Calculated properties

[HSE06] Y2CuS4 (P21/c): theoretical bandgap energy = 2.69 eV
[r²SCAN] Pd4Zn (R-3m): theoretical bandgap energy = 0.00 eV
[r²SCAN] Hf2Al6Si (C2/m): theoretical bandgap energy = 0.00 eV
[HSE06] CsSnIF2 (Pm): theoretical bandgap energy = 3.61 eV
[HSE06] LaAgTeS (R-3m): theoretical bandgap energy = 2.42 eV
[HSE06] C16H23NO8 (P1): theoretical bandgap energy = 3.93 eV
[HSE06] LaPd3Se4 (Pm-3n): theoretical bandgap energy = 0.00 eV
[HSE06] Y4SnTe3 (Cmmm): theoretical bandgap energy = 0.00 eV
[HSE06] La4Bi2S9 (Pnma): theoretical bandgap energy = 1.70 eV
[HSE06] Cs3F2 (I41md): theoretical bandgap energy = 0.00 eV
[HSE06] NaYCd2O4 (I4/mmm): theoretical bandgap energy = 1.96 eV
[r2SCAN+U] LaCuNb2O7Br (P4/mmm): theoretical bandgap energy = 0.96 eV
[HSE06] Ba2NH (R-3m): theoretical bandgap energy = 1.98 eV
[HSE06] Cd2SiAs4 (Pnma): theoretical bandgap energy = 0.77 eV
[HSE06] TlCuScCl6 (C2): theoretical bandgap energy = 2.32 eV
[HSE06] RbNpVO6 (C2): theoretical bandgap energy = 3.61 eV
[r²SCAN] PtRh2S4 (Fd-3m): theoretical bandgap energy = 0.00 eV
[r²SCAN] CrRh5P (P4/mmm): theoretical bandgap energy = 0.00 eV
[HSE06] ZnCo4O8 (C2/m): theoretical bandgap energy = 2.35 eV
[HSE06] RbPmMo2O8 (P-3m1) (remark: 4f levels left out): theoretical bandgap energy = 5.55 eV
[r²SCAN] YIn(AsO4)2 (I-4m2): theoretical bandgap energy = 3.35 eV
[r2SCAN+rVV10] BaSe2S (Cc): theoretical bandgap energy = 1.90 eV
[HSE06] dipotassium rhodizonate (KC3O3): theoretical bandgap energy = 1.79 eV
[HSE06] MnSnSe3 (P21/m): theoretical bandgap energy = 0.00 eV